Crystal  Space group  System  Method  Result
NaCo2Mo2O10H3  No. 12  (001) face, outermost layer O, subsurface half a plane of Na and Mo  r2SCAN+U  outward relaxation of surface O atoms relative to the slab center -0.01 Å
Pr2Ni5B4  C2/m  (110) surface, ending in B over Ni  r²SCAN  outward relaxation of surface B atoms relative to the slab center -0.42 Å
orthorhombic TbPdGa<sub>2</sub>  #63  (001) surface, top layer Ga, then TbPd  r²SCAN  outward relaxation of surface Ga atoms relative to the slab center -0.26 Å
monoclinic Ca<sub>2</sub>ScMoO<sub>6</sub>  #14  (10-1) surface, top layer O, then O and O  r2SCAN+U  outward relaxation of surface O atoms relative to the slab center -0.28 Å